Simulation summary

Task: estimate the sX-LDA result for a (010) slab of Ba$_{2}$GeBi$_{2}$ (C2/m) (6.9 Å thick).
Answer: computed minimum direct energy gap 0.323 eV

Q: What does r2SCAN+rVV10 give for a neutral selenium vacancy defect ($\mathrm{Vac_{Se}}$) (next to 1 Al, 2 Cr and 1 Zn) in Zn$_{2}$Cr$_{3}$AlSe$_{8}$ (R-3m) (28-atom simulation cell)?
A: The net magnetic moment of the simulation cell (spin only) is 19.93 μ_B and the maximum spin magnetic moment on a single atom is 3.445 μ_B.

Task: estimate the DFT (PBEsol) result for BaSr (P-3m1).
Answer: formation energy per atom 0.01 eV atom⁻¹

Task: estimate the DFT (PBEsol) result for MnCo$_{3}$Al$_{2}$ (P4/mmm).
Answer: bulk modulus K 203 GPa

Task: estimate the DFT (PBEsol) result for a (11-20) slab of Zn$_{4}$S$_{3}$Te (R3m) (5.9 Å thick).
Answer: electron affinity χ 3.72 eV

Q: What does HSE06 hybrid DFT give for a neutral Ag vacancy (site 1 of 2) in Ag3BiSe4 (Pmn21) (32-atom cell, from the pure elements) (remark: doubtful: it includes the strain energy of another functional's geometry)?
A: The defect formation enthalpy ΔH$_{f}$ is 1.23 eV.

Q: What does DFT (PBEsol) give for a (10-10) film of WTi2O6 (about 13 Å thick (on the ordered crystal's own axes), with Mo for the outermost Ti)?
A: The vacuum work function is 3.47 eV.

Q: What does WC give for Ga$_{6}$P$_{2}$AsSb$_{3}$ (P1)?
A: The computed ε(lowest unoccupied) − ε(highest occupied) is 0.000 eV.

Task: estimate the r2SCAN+D3(BJ)-ATM+SOC result for selenium substituting for nitrogen ($\mathrm{Se_{N}}$) in Hf$_{6}$N$_{2}$O (P-31m) (1-in-6 replacement).
Answer: ΔE$_{sub}$ 3.24 eV

Task: estimate the r2SCAN+SOC result for a (001) slab of PdAu$_{2}$Cu$_{2}$Zn$_{2}$ (C2/m) (6.3 Å thick).
Answer: vacuum work function 4.74 eV

Q: What does MS1 give for hexagonal PuGa$_{3}$ (remark: not the ground state)?
A: The density of states within about 0.4 eV of the Fermi energy is 1.768 states/eV per atom, the spin polarisation in the vicinity of the Fermi level is 76.33 % and the maximum spin magnetic moment on a single atom is 5.113 μ_B.

Task: estimate the DFT (PBEsol) result for VNi2Ga (I4/mmm).
Answer: density of states within about 0.4 eV of the Fermi energy 1.068 states/eV per atom